Computed values

PET-OMat-S (machine-learned potential) predicts that ordered Sn₀.₅Ge₀.₅ (space group R3̄m, No. 166) (under biaxial strain of -1.5% in the (112̄0) plane) has an E_strain of 3.875 meV/atom and an avg. in-plane stress (+ = tension) of -1.375 GPa.
r2SCAN predicts that stannic oxide (space group P6₂22, No. 180) has a calculated electronic band gap of 2.62 eV. Experimentally, SnO2 (rutile, P42/mnm) has a band gap of 3.54 eV (298 K, direct).
PBEsol gives tausonite (strontium titanium oxide) (uniaxial strain ∥ [001]: +3%) a lowest zone-centre optic mode frequency (negative when imaginary) of -213.4 cm^-1.
SevenNet-0+D3(BJ) (machine-learned potential) predicts that Ga4Sb3Bi (space group P-4m2) has a Voigt–Reuss–Hill shear modulus of 15.10 GPa, a Hill Young's modulus EH of 40.90 GPa, a C11 of 68.32 GPa, a C12 of 32.57 GPa, a C13 of 38.98 GPa and a C33 of 62.60 GPa.